rutile GeO2 (space group P42/mnm), As on Ge's site next to N on O's site, in its lowest form at each charge / DFT-HSE06 (remark: the supercell may bias an open shell's anisotropy; not checked against measurements) / algebraically smallest eigenvalue of Pij, the elastic dipole tensor, in the +1 charge state with EF at the valence-band edge (positive if the crystal expands) -2.0 eV / elastic dipole tensor, middle principal component, q = +1, EF at VBM, positive if the defect expands the lattice 1.7 eV / largest principal value of the elastic dipole tensor in charge state +1 with the Fermi level at the VBM (positive for lattice expansion) 5.4 eV
4H-SiC (space group P63mc), C on Si's site next to Si on C's site, in its lowest form at each charge / DFT-HSE06 (remark: not checked against measurements) / lowest principal elastic dipole moment at charge 0 (positive sign: defect expands the lattice) 5.8 eV / second-largest principal component of the elastic dipole tensor for charge state 0 (positive if the defect expands the lattice) 6.3 eV / highest principal component of the elastic dipole tensor, P_max (charge state 0, positive for expansion of the host) 7.1 eV
wurtzite AlN (space group P63mc), Ti on Al's site next to Y on Al's site, in its lowest form at each charge / DD-r2SCAN (remark: not checked against measurements) / lowest principal elastic dipole moment at charge 0 (positive sign: defect expands the lattice) 14.2 eV / second-largest principal component of the elastic dipole tensor for charge state 0 (positive if the defect expands the lattice) 27.9 eV / highest principal component of the elastic dipole tensor, P_max (charge state 0, positive for expansion of the host) 29.6 eV
bixbyite In2O3 (space group Ia-3), N on O's site next to Ti on In's site, in its lowest form at each charge / DD-r2SCAN (remark: not checked against measurements) / lowest principal elastic dipole moment at charge 0 (positive sign: defect expands the lattice) -7.6 eV / second-largest principal component of the elastic dipole tensor for charge state 0 (positive if the defect expands the lattice) -7.0 eV / highest principal component of the elastic dipole tensor, P_max (charge state 0, positive for expansion of the host) -6.6 eV
cubic zinc telluride, P–vacancy complex (PTe–VZn), energetically preferred configuration in each charge state / DFT-r2SCAN (remark: not checked against measurements) / algebraically smallest eigenvalue of Pij, the elastic dipole tensor, in the -1 charge state with EF at the valence-band edge (positive if the crystal expands) -8.4 eV / elastic dipole tensor, middle principal component, q = -1, EF at VBM, positive if the defect expands the lattice -3.8 eV / largest principal value of the elastic dipole tensor in charge state -1 with the Fermi level at the VBM (positive for lattice expansion) -0.2 eV
HZO (HfZrO₄) (space group Pc), Al–Ta complex (AlHf–TaHf), alloy with ordered site occupancies, energetically preferred defect structure taken separately for each charge / DFT-r2SCAN (remark: the supercell may bias an open shell's anisotropy; not checked against measurements) / algebraically smallest eigenvalue of Pij, the elastic dipole tensor, in the +1 charge state with EF at the valence-band edge (positive if the crystal expands) -12.0 eV / elastic dipole tensor, middle principal component, q = +1, EF at VBM, positive if the defect expands the lattice -9.7 eV / largest principal value of the elastic dipole tensor in charge state +1 with the Fermi level at the VBM (positive for lattice expansion) -2.8 eV
bixbyite yttrium oxide, interstitial S atom (Sᵢ), at the global minimum of its migration energy profile / DFT-HSE06 (remark: not checked against measurements) / algebraically smallest eigenvalue of Pij, the elastic dipole tensor, in the +2 charge state with EF at the valence-band edge (positive if the crystal expands) 7.8 eV / elastic dipole tensor, middle principal component, q = +2, EF at VBM, positive if the defect expands the lattice 17.3 eV / largest principal value of the elastic dipole tensor in charge state +2 with the Fermi level at the VBM (positive for lattice expansion) 19.0 eV
zinc-blende gallium phosphide (space group F4̄3m), substitutional Pt on the Ga site (PtGa), energetically preferred configuration in each charge state / DD-r2SCAN (remark: the spin is unsure; not checked against measurements) / algebraically smallest eigenvalue of Pij, the elastic dipole tensor, in the -1 charge state with EF at the valence-band edge (positive if the crystal expands) -10.2 eV / elastic dipole tensor, middle principal component, q = -1, EF at VBM, positive if the defect expands the lattice 2.5 eV / largest principal value of the elastic dipole tensor in charge state -1 with the Fermi level at the VBM (positive for lattice expansion) 2.5 eV
cubic boron arsenide (space group F4̄3m), interstitial Sb atom (Sbᵢ), at the global minimum of its migration energy profile / DFT-HSE06 (remark: not checked against measurements) / algebraically smallest eigenvalue of Pij, the elastic dipole tensor, in the +1 charge state with EF at the valence-band edge (positive if the crystal expands) 25.4 eV / elastic dipole tensor, middle principal component, q = +1, EF at VBM, positive if the defect expands the lattice 30.9 eV / largest principal value of the elastic dipole tensor in charge state +1 with the Fermi level at the VBM (positive for lattice expansion) 49.8 eV
α-germanium, Al–F complex (Al_Ge–Fᵢ), energetically preferred configuration in each charge state / DFT-r2SCAN / algebraically smallest eigenvalue of Pij, the elastic dipole tensor, in the -2 charge state with EF at the valence-band edge (positive if the crystal expands) 0.9 eV / elastic dipole tensor, middle principal component, q = -2, EF at VBM, positive if the defect expands the lattice 6.9 eV / largest principal value of the elastic dipole tensor in charge state -2 with the Fermi level at the VBM (positive for lattice expansion) 6.9 eV
α-gallium nitride, As–Zn complex (AsN–ZnGa), energetically preferred configuration in each charge state / DFT-r2SCAN (remark: not checked against measurements) / lowest principal elastic dipole moment at charge 0 (positive sign: defect expands the lattice) 16.0 eV / second-largest principal component of the elastic dipole tensor for charge state 0 (positive if the defect expands the lattice) 22.4 eV / highest principal component of the elastic dipole tensor, P_max (charge state 0, positive for expansion of the host) 23.9 eV
beta-gallium oxide, Fe–Mg complex (FeGa–MgGa), energetically preferred configuration in each charge state / DFT-r2SCAN (remark: the supercell may bias an open shell's anisotropy; not checked against measurements) / algebraically smallest eigenvalue of Pij, the elastic dipole tensor, in the +1 charge state with EF at the valence-band edge (positive if the crystal expands) -1.9 eV / elastic dipole tensor, middle principal component, q = +1, EF at VBM, positive if the defect expands the lattice -1.0 eV / largest principal value of the elastic dipole tensor in charge state +1 with the Fermi level at the VBM (positive for lattice expansion) -0.9 eV
α-alumina, substitutional Pt on the Al site (PtAl), energetically preferred configuration in each charge state / DFT-HSE06 (remark: the supercell may bias an open shell's anisotropy; not checked against measurements) / algebraically smallest eigenvalue of Pij, the elastic dipole tensor, in the -1 charge state with EF at the valence-band edge (positive if the crystal expands) 13.3 eV / elastic dipole tensor, middle principal component, q = -1, EF at VBM, positive if the defect expands the lattice 23.8 eV / largest principal value of the elastic dipole tensor in charge state -1 with the Fermi level at the VBM (positive for lattice expansion) 23.8 eV
monoclinic hafnium oxide, N–N complex (NO–NO), energetically preferred configuration in each charge state / DFT-HSE06 (remark: the supercell may bias an open shell's anisotropy; not checked against measurements) / algebraically smallest eigenvalue of Pij, the elastic dipole tensor, in the +3 charge state with EF at the valence-band edge (positive if the crystal expands) 1.6 eV / elastic dipole tensor, middle principal component, q = +3, EF at VBM, positive if the defect expands the lattice 8.7 eV / largest principal value of the elastic dipole tensor in charge state +3 with the Fermi level at the VBM (positive for lattice expansion) 11.1 eV
cubic calcium fluoride, vacancy–F complex (v_Ca–Fᵢ), energetically preferred configuration in each charge state / DD-r2SCAN (remark: the supercell may bias an open shell's anisotropy; not checked against measurements) / algebraically smallest eigenvalue of Pij, the elastic dipole tensor, in the -2 charge state with EF at the valence-band edge (positive if the crystal expands) 9.8 eV / elastic dipole tensor, middle principal component, q = -2, EF at VBM, positive if the defect expands the lattice 14.0 eV / largest principal value of the elastic dipole tensor in charge state -2 with the Fermi level at the VBM (positive for lattice expansion) 14.0 eV
cubic boron nitride (BN) (space group F4̄3m), Si–vacancy complex (SiB–VB), energetically preferred configuration in each charge state / DFT-HSE06 (remark: not checked against measurements) / lowest principal elastic dipole moment at charge 0 (positive sign: defect expands the lattice) 16.1 eV / second-largest principal component of the elastic dipole tensor for charge state 0 (positive if the defect expands the lattice) 17.2 eV / highest principal component of the elastic dipole tensor, P_max (charge state 0, positive for expansion of the host) 24.7 eV
rock-salt titanium nitride (space group Fm3̄m), substitutional Be on the Ti site (BeTi) / RPBE (remark: not checked against measurements) / P_min, lowest principal value of the elastic dipole tensor Pij (P > 0 for expansion) -5.6 eV / intermediate eigenvalue of the elastic dipole tensor (positive for lattice expansion) -5.6 eV / P1 (elastic dipole principal values ordered P1 ≥ P2 ≥ P3, positive for dilatation of the crystal) -2.0 eV
rhombohedral LaAlO3 (space group R-3c), F on O's site next to N on O's site, in its lowest form at each charge / DFT-r2SCAN (remark: rough, as the host's stress is far from linear; the supercell may bias an open shell's anisotropy; not checked against measurements) / algebraically smallest eigenvalue of Pij, the elastic dipole tensor, in the +1 charge state with EF at the valence-band edge (positive if the crystal expands) 1.3 eV / elastic dipole tensor, middle principal component, q = +1, EF at VBM, positive if the defect expands the lattice 5.3 eV / largest principal value of the elastic dipole tensor in charge state +1 with the Fermi level at the VBM (positive for lattice expansion) 6.0 eV
beta-Si3N4 (space group P63/m), Al on Si's site next to C on Si's site, in its lowest form at each charge / DD-r2SCAN (remark: the pair may not be bound; the supercell may bias an open shell's anisotropy; not checked against measurements) / algebraically smallest eigenvalue of Pij, the elastic dipole tensor, in the -2 charge state with EF at the valence-band edge (positive if the crystal expands) -7.0 eV / elastic dipole tensor, middle principal component, q = -2, EF at VBM, positive if the defect expands the lattice -1.4 eV / largest principal value of the elastic dipole tensor in charge state -2 with the Fermi level at the VBM (positive for lattice expansion) 16.8 eV
zinc-blende InP (space group F-43m), P on In's site next to Se on P's site, in its lowest form at each charge / DD-r2SCAN (remark: the pair may not be bound) / algebraically smallest eigenvalue of Pij, the elastic dipole tensor, in the +2 charge state with EF at the valence-band edge (positive if the crystal expands) -3.7 eV / elastic dipole tensor, middle principal component, q = +2, EF at VBM, positive if the defect expands the lattice -3.7 eV / largest principal value of the elastic dipole tensor in charge state +2 with the Fermi level at the VBM (positive for lattice expansion) 7.7 eV
α-quartz silica (space group P3₂21), Ga–Li complex (Ga_Si–Liᵢ), energetically preferred configuration in each charge state / DD-r2SCAN (remark: the supercell may bias an open shell's anisotropy; not checked against measurements) / algebraically smallest eigenvalue of Pij, the elastic dipole tensor, in the +1 charge state with EF at the valence-band edge (positive if the crystal expands) -0.9 eV / elastic dipole tensor, middle principal component, q = +1, EF at VBM, positive if the defect expands the lattice 3.7 eV / largest principal value of the elastic dipole tensor in charge state +1 with the Fermi level at the VBM (positive for lattice expansion) 5.7 eV
silicon-I, S–Ni complex (S_Si–Niᵢ), energetically preferred configuration in each charge state / DFT-HSE06 / algebraically smallest eigenvalue of Pij, the elastic dipole tensor, in the +1 charge state with EF at the valence-band edge (positive if the crystal expands) 0.1 eV / elastic dipole tensor, middle principal component, q = +1, EF at VBM, positive if the defect expands the lattice 1.9 eV / largest principal value of the elastic dipole tensor in charge state +1 with the Fermi level at the VBM (positive for lattice expansion) 10.4 eV
diamond (carbon), Be–Ge complex (BeC–GeC), energetically preferred configuration in each charge state / DFT-r2SCAN / lowest principal elastic dipole moment at charge 0 (positive sign: defect expands the lattice) 8.0 eV / second-largest principal component of the elastic dipole tensor for charge state 0 (positive if the defect expands the lattice) 43.7 eV / highest principal component of the elastic dipole tensor, P_max (charge state 0, positive for expansion of the host) 43.7 eV
wurtzite zinc oxide, Ag–H complex (Ag_Zn–Hᵢ), energetically preferred configuration in each charge state / DFT-HSE06 (remark: not checked against measurements) / lowest principal elastic dipole moment at charge 0 (positive sign: defect expands the lattice) 11.5 eV / second-largest principal component of the elastic dipole tensor for charge state 0 (positive if the defect expands the lattice) 11.5 eV / highest principal component of the elastic dipole tensor, P_max (charge state 0, positive for expansion of the host) 11.9 eV